Ga6N3PAs2 in P31m by GGA-PBEsol -> atomic volume 16 A^3/atom
Sr2SnO4 (distrontium stannate) in P2_1/m, at 4 GPa by rigid-ion Morse (force field) -> atomic volume 17 A^3/atom
ordered Hg0.5Zn0.5Se0.5S0.5 in Cc by HSE06 -> atomic volume 24 A^3/atom
In2GaSb3 in Imm2 by vdW-DF3-opt2 -> atomic volume 33 A^3/atom
Li2MgZn in Fm-3m by LDA -> atomic volume 15 A^3/atom
Zr2O in Pnnm by GGA-PBEsol -> atomic volume 15 A^3/atom
CsHgF in P4/nmm by r²SCAN -> atomic volume 30 A^3/atom
Ta2MoO8 in Cmm2 by GGA-PBEsol -> atomic volume 14 A^3/atom